DFT results

According to GGA-PBEsol, the (101) surface of Y-Sc-Pd compound YSc4Pd5 in P4/mmm (9.8 Å film) has an electron work function of 3.7 eV. At the GGA-PBEsol level, the (110) surface of Ta-Pd-Zn compound TaPdZn2 in P4/mmm (6.1 Å film) (remark: doubtful: the k-mesh, or the interpolation on it, may be too coarse) shows an electron work function of 4.5 eV. At the vdW-DF level, the (001) surface of Sc4In2O (scandium indium oxide) in I4/mmm (15.1 Å film) (remark: doubtful) shows an electron work function of 3.1 eV. At the HISS level, the (110) surface of Y-Sc-Zn compound Y2ScZn in P4mm (4.8 Å film) shows an electron work function of 3.1 eV. At the GAM level, the (010) surface of Sr-Ga compound Sr3Ga4 in Immm (11.8 Å film) shows an electron work function of 3.0 eV. At the MGGAC level, the (100) surface of Pd8Au2Te (palladium gold telluride) in C2/m (20.6 Å film) shows an electron work function of 5.0 eV. At the GGA-PBEsol level, the V2SiN2S2 (11-20) surface in P-6m2 (4.5 Å film) shows an electron work function of 5.7 eV. According to GGA-PBEsol, the (010) surface of Sc-Zr-Zn compound ScZrZn2 in Cmcm (14.0 Å film) has an electron work function of 4.0 eV.